Simulation summary

dissociative ionization of gaseous ZrH3Cl into ZrH2Cl + H⁺ + 2 e⁻ by electron impact was studied in r2SCAN-D4//ωB97X-D3(BJ) (remark: not checked against measurements; a structure keeps a stray imaginary mode), where its minimum energy thermochemically required for the reaction at 0 K equals 16.58 eV.
Within PBE0-D3(BJ)//ωB97X-D3(BJ), the gas-phase dissociative electron attachment e⁻ + tBuNH2 → tBu + NH2⁻ (parent molecule: tert-butylamine) (remark: not checked against measurements) is found to have a minimum energy thermochemically required for the reaction at 0 K of 2.86 eV.
Within ωB97M-V//ωB97X-D3(BJ), the gas-phase dissociative electron attachment e⁻ + SnCl3(NMe2) → SnCl3 + NMe2⁻ (remark: not checked against measurements) is found to have a minimum energy thermochemically required for the reaction at 0 K of 2.01 eV.
the gas-phase dissociative ionization e⁻ + ScCl2I → ScCl2⁺ + I + 2 e⁻ was studied in CCSD(T)//ωB97X-D3(BJ) (remark: not checked against measurements), where its minimum energy thermochemically required for the reaction at 0 K equals 10.85 eV.